r2SCAN+rVV10 gives RbKHfTe3 (space group P21/m) a volume of 35.6 Å³/atom.